Calculated properties

Q: What does DD-r2SCAN give for an O–H defect pair (O_i–H_i) in monoclinic InGaZnO4 (P2/m) (with its cations ordered, in its lowest form at each charge) (remark: not checked against measurements)?
A: The minimum principal component of the elastic dipole tensor, charge state +1, Fermi level at the valence band maximum (positive for expansion) is 9.9 eV, the intermediate principal value of the elastic dipole tensor (positive = expansive) for charge state +1, Fermi level at the VBM is 15.3 eV and the elastic dipole tensor, max. principal value (q = +1, EF at VBM, > 0 for expansion) is 24.0 eV.